{"compound": "osmium tetrabromide (OsBr4)", "space_group": "Pbca, #61", "method": "r2SCAN+rVV10", "5d-projected electron count per Os site in the occupied bands": 6.4, "VBM-referenced center of mass of the occupied Os 5d partial DOS [eV]": -3.17, "4p-projected electron count per Br site in the occupied bands": 5.2, "VBM-referenced center of mass of the occupied Br 4p partial DOS [eV]": -3.17}
{"compound": "CuMnS4V", "space_group": "Imma, #74", "method": "r²SCAN", "3p-projected electron count per S site in the occupied bands": 4.7, "band center ε_3p − E_F of occupied S states [eV]": -3.84}
{"compound": "Ga2Hf4In5", "space_group": "P2/m, #10", "method": "r²SCAN", "4s-projected electron count per Ga site in the occupied bands": 1.0, "band center ε_4s − E_F of occupied Ga states [eV]": -7.44, "4p-projected electron count per Ga site in the occupied bands": 2.2, "band center ε_4p − E_F of occupied Ga states [eV]": -3.87}
{"compound": "As3La2NiPd4", "space_group": "P-4m2, #115", "method": "r²SCAN", "4d-projected electron count per Pd site in the occupied bands": 9.2, "band center ε_4d − E_F of occupied Pd states [eV]": -3.50, "4s-projected electron count per As site in the occupied bands": 1.5, "band center ε_4s − E_F of occupied As states [eV]": -11.69, "4p-projected electron count per As site in the occupied bands": 3.6, "band center ε_4p − E_F of occupied As states [eV]": -3.77}
{"compound": "BaIn11", "space_group": "I4_1/amd, #141", "method": "r²SCAN", "5p-projected electron count per Ba site in the occupied bands": 6.0, "band center ε_5p − E_F of occupied Ba states [eV]": -14.60, "5s-projected electron count per In site in the occupied bands": 1.3, "band center ε_5s − E_F of occupied In states [eV]": -4.91, "5p-projected electron count per In site in the occupied bands": 1.9, "band center ε_5p − E_F of occupied In states [eV]": -3.34}
{"compound": "La2P3N7", "space_group": "C2/c", "method": "r²SCAN", "5d-projected electron count per La site in the occupied bands": 1.3, "VBM-referenced center of mass of the occupied La 5d partial DOS [eV]": -2.76, "4f-projected electron count per La site in the occupied bands": 0.2, "VBM-referenced center of mass of the occupied La 4f partial DOS [eV]": -1.71, "3p-projected electron count per P site in the occupied bands": 1.4, "VBM-referenced center of mass of the occupied P 3p partial DOS [eV]": -6.31}
{"compound": "InZn2Zr", "space_group": "P4/mmm, #123", "method": "r²SCAN", "4d-projected electron count per Zr site in the occupied bands": 3.7, "band center ε_4d − E_F of occupied Zr states [eV]": -1.70, "3d-projected electron count per Zn site in the occupied bands": 9.9, "band center ε_3d − E_F of occupied Zn states [eV]": -7.24, "5s-projected electron count per In site in the occupied bands": 1.3, "band center ε_5s − E_F of occupied In states [eV]": -5.99}
{"compound": "Ag4Au3Pd2", "space_group": "C2/m, #12", "method": "r²SCAN", "4d-projected electron count per Pd site in the occupied bands": 9.5, "band center ε_4d − E_F of occupied Pd states [eV]": -2.16, "4d-projected electron count per Ag site in the occupied bands": 9.9, "band center ε_4d − E_F of occupied Ag states [eV]": -4.54, "5d-projected electron count per Au site in the occupied bands": 9.8, "band center ε_5d − E_F of occupied Au states [eV]": -4.25}
{"compound": "CrFe14Ge", "space_group": "Cmmm, #65", "method": "r²SCAN", "4p-projected electron count per Ge site in the occupied bands": 3.4, "band center ε_4p − E_F of occupied Ge states [eV]": -4.61}
{"compound": "Ga2Mg8Sn", "space_group": "C2/m, #12", "method": "r²SCAN", "4s-projected electron count per Ga site in the occupied bands": 1.6, "band center ε_4s − E_F of occupied Ga states [eV]": -6.68, "4p-projected electron count per Ga site in the occupied bands": 3.9, "band center ε_4p − E_F of occupied Ga states [eV]": -2.60, "5s-projected electron count per Sn site in the occupied bands": 1.8, "band center ε_5s − E_F of occupied Sn states [eV]": -7.77}
{"compound": "SrRh2GeSi", "space_group": "P4/nmm", "method": "r²SCAN", "3p-projected electron count per Si site in the occupied bands": 2.9, "band center ε_3p − E_F of occupied Si states [eV]": -3.66}
{"compound": "NiS5Sr2Ta", "space_group": "P2_1, #4", "method": "r²SCAN", "3d-projected electron count per Ni site in the occupied bands": 8.6, "VBM-referenced center of mass of the occupied Ni 3d partial DOS [eV]": -2.19, "5d-projected electron count per Ta site in the occupied bands": 3.6, "3p-projected electron count per S site in the occupied bands": 4.9, "VBM-referenced center of mass of the occupied S 3p partial DOS [eV]": -3.00}
{"compound": "Sc4NiGe8", "space_group": "Pmm2", "method": "r²SCAN", "3d-projected electron count per Sc site in the occupied bands": 1.9, "band center ε_3d − E_F of occupied Sc states [eV]": -2.08, "3d-projected electron count per Ni site in the occupied bands": 8.9, "band center ε_3d − E_F of occupied Ni states [eV]": -2.62, "4s-projected electron count per Ge site in the occupied bands": 1.4, "band center ε_4s − E_F of occupied Ge states [eV]": -8.65}
{"compound": "GaMnV", "space_group": "P6_3/mmc, #194", "method": "r²SCAN", "3d-projected electron count per V site in the occupied bands": 3.9, "band center ε_3d − E_F of occupied V states [eV]": -2.01, "3d-projected electron count per Mn site in the occupied bands": 5.6, "band center ε_3d − E_F of occupied Mn states [eV]": -3.20, "4s-projected electron count per Ga site in the occupied bands": 1.3, "band center ε_4s − E_F of occupied Ga states [eV]": -7.45}
{"compound": "AlNb14W", "space_group": "P4/mmm, #123", "method": "r²SCAN", "4d-projected electron count per Nb site in the occupied bands": 4.2, "band center ε_4d − E_F of occupied Nb states [eV]": -1.77, "5d-projected electron count per W site in the occupied bands": 4.9, "band center ε_5d − E_F of occupied W states [eV]": -2.03, "3p-projected electron count per Al site in the occupied bands": 2.3, "band center ε_3p − E_F of occupied Al states [eV]": -2.59}
{"compound": "H5Li7O", "space_group": "Cmcm, #63", "method": "r²SCAN", "2p-projected electron count per O site in the occupied bands": 5.5, "VBM-referenced center of mass of the occupied O 2p partial DOS [eV]": -1.32, "1s-projected electron count per H site in the occupied bands": 1.6, "VBM-referenced center of mass of the occupied H 1s partial DOS [eV]": -2.02}
{"compound": "arsenopyrite-type RuSbTe", "space_group": "P21/c", "method": "r²SCAN", "4d-projected electron count per Ru site in the occupied bands": 7.5, "VBM-referenced center of mass of the occupied Ru 4d partial DOS [eV]": -2.19, "5s-projected electron count per Sb site in the occupied bands": 1.7, "VBM-referenced center of mass of the occupied Sb 5s partial DOS [eV]": -9.15, "5p-projected electron count per Sb site in the occupied bands": 3.2, "VBM-referenced center of mass of the occupied Sb 5p partial DOS [eV]": -2.98}
{"compound": "Cs2NpO5Rb", "space_group": "Immm, #71", "method": "r²SCAN", "5f-projected electron count per Np site in the occupied bands": 3.5, "VBM-referenced center of mass of the occupied Np 5f partial DOS [eV]": -2.02, "2p-projected electron count per O site in the occupied bands": 4.7, "VBM-referenced center of mass of the occupied O 2p partial DOS [eV]": -1.98}
{"compound": "Co2Sc2Ti", "space_group": "Immm, #71", "method": "r²SCAN", "3d-projected electron count per Sc site in the occupied bands": 1.8, "band center ε_3d − E_F of occupied Sc states [eV]": -1.82, "3d-projected electron count per Ti site in the occupied bands": 3.0, "band center ε_3d − E_F of occupied Ti states [eV]": -1.79, "3d-projected electron count per Co site in the occupied bands": 8.0, "band center ε_3d − E_F of occupied Co states [eV]": -1.94}
{"compound": "Y4Cu2S", "space_group": "C2/m", "method": "r²SCAN", "4d-projected electron count per Y site in the occupied bands": 2.1, "band center ε_4d − E_F of occupied Y states [eV]": -1.85, "3d-projected electron count per Cu site in the occupied bands": 9.7, "band center ε_3d − E_F of occupied Cu states [eV]": -3.23, "3p-projected electron count per S site in the occupied bands": 4.6, "band center ε_3p − E_F of occupied S states [eV]": -5.09}
{"compound": "La2Ni12P7", "space_group": "P-6, #174", "method": "r²SCAN", "5d-projected electron count per La site in the occupied bands": 2.6, "4f-projected electron count per La site in the occupied bands": 0.2, "band center ε_4f − E_F of occupied La states [eV]": -2.50, "3d-projected electron count per Ni site in the occupied bands": 8.9, "band center ε_3d − E_F of occupied Ni states [eV]": -2.30, "3p-projected electron count per P site in the occupied bands": 3.8}
{"compound": "C2CuSc3", "space_group": "P6_3/mmc, #194", "method": "r²SCAN", "3d-projected electron count per Sc site in the occupied bands": 1.7, "3d-projected electron count per Cu site in the occupied bands": 9.8, "band center ε_3d − E_F of occupied Cu states [eV]": -2.66, "2p-projected electron count per C site in the occupied bands": 3.5, "band center ε_2p − E_F of occupied C states [eV]": -1.26}
{"compound": "B4Ru5Y2", "space_group": "Fmmm, #69", "method": "r²SCAN", "4d-projected electron count per Y site in the occupied bands": 1.8, "band center ε_4d − E_F of occupied Y states [eV]": -2.49, "4d-projected electron count per Ru site in the occupied bands": 7.3, "band center ε_4d − E_F of occupied Ru states [eV]": -2.66, "2p-projected electron count per B site in the occupied bands": 2.3, "band center ε_2p − E_F of occupied B states [eV]": -3.66}
{"compound": "WFe4Al", "space_group": "F-43m", "method": "r²SCAN", "5d-projected electron count per W site in the occupied bands": 5.1, "band center ε_5d − E_F of occupied W states [eV]": -2.94, "3d-projected electron count per Fe site in the occupied bands": 6.8, "band center ε_3d − E_F of occupied Fe states [eV]": -2.71, "3p-projected electron count per Al site in the occupied bands": 2.7, "band center ε_3p − E_F of occupied Al states [eV]": -3.92}
{"compound": "CsNa5Te3", "space_group": "Cmcm, #63", "method": "r2SCAN+rVV10", "5p-projected electron count per Cs site in the occupied bands": 6.0, "VBM-referenced center of mass of the occupied Cs 5p partial DOS [eV]": -8.23, "5s-projected electron count per Te site in the occupied bands": 1.8, "VBM-referenced center of mass of the occupied Te 5s partial DOS [eV]": -9.33, "5p-projected electron count per Te site in the occupied bands": 5.3, "VBM-referenced center of mass of the occupied Te 5p partial DOS [eV]": -0.79}
{"compound": "Y3Cu6Ga5", "space_group": "Immm", "method": "r²SCAN", "4d-projected electron count per Y site in the occupied bands": 2.2, "band center ε_4d − E_F of occupied Y states [eV]": -2.59, "3d-projected electron count per Cu site in the occupied bands": 9.7, "band center ε_3d − E_F of occupied Cu states [eV]": -3.32, "4s-projected electron count per Ga site in the occupied bands": 1.2, "band center ε_4s − E_F of occupied Ga states [eV]": -6.90}
{"compound": "In2La6NiRu", "space_group": "R-3, #148", "method": "r²SCAN", "4d-projected electron count per Ru site in the occupied bands": 7.4, "band center ε_4d − E_F of occupied Ru states [eV]": -2.72, "5s-projected electron count per In site in the occupied bands": 1.3, "band center ε_5s − E_F of occupied In states [eV]": -4.98, "5p-projected electron count per In site in the occupied bands": 2.4, "band center ε_5p − E_F of occupied In states [eV]": -0.92}
{"compound": "AlPb2S5Sn", "space_group": "Cmc2_1, #36", "method": "r²SCAN", "6s-projected electron count per Pb site in the occupied bands": 1.9, "band center ε_6s − E_F of occupied Pb states [eV]": -7.94, "6p-projected electron count per Pb site in the occupied bands": 1.5, "3p-projected electron count per Al site in the occupied bands": 1.6, "5s-projected electron count per Sn site in the occupied bands": 1.6, "band center ε_5s − E_F of occupied Sn states [eV]": -6.61}
{"compound": "AuMg4Rh3", "space_group": "R-3m, #166", "method": "r²SCAN", "4d-projected electron count per Rh site in the occupied bands": 8.9, "band center ε_4d − E_F of occupied Rh states [eV]": -1.80, "5d-projected electron count per Au site in the occupied bands": 9.8, "band center ε_5d − E_F of occupied Au states [eV]": -5.19}
{"compound": "Fe3PdP8", "space_group": "P2/m", "method": "r²SCAN", "3d-projected electron count per Fe site in the occupied bands": 7.0, "band center ε_3d − E_F of occupied Fe states [eV]": -2.22, "4d-projected electron count per Pd site in the occupied bands": 8.9, "band center ε_4d − E_F of occupied Pd states [eV]": -4.85, "3p-projected electron count per P site in the occupied bands": 3.4, "band center ε_3p − E_F of occupied P states [eV]": -4.41}
{"compound": "BiNi2Sn", "space_group": "Pmmn, #59", "method": "r²SCAN", "3d-projected electron count per Ni site in the occupied bands": 8.9, "band center ε_3d − E_F of occupied Ni states [eV]": -1.97, "5s-projected electron count per Sn site in the occupied bands": 1.5, "band center ε_5s − E_F of occupied Sn states [eV]": -7.62, "5p-projected electron count per Sn site in the occupied bands": 2.7, "band center ε_5p − E_F of occupied Sn states [eV]": -3.40}
{"compound": "AgAu2BaSn", "space_group": "I-4m2, #119", "method": "r²SCAN", "5s-projected electron count per Sn site in the occupied bands": 1.7, "band center ε_5s − E_F of occupied Sn states [eV]": -7.18, "5p-projected electron count per Sn site in the occupied bands": 3.2, "band center ε_5p − E_F of occupied Sn states [eV]": -2.83}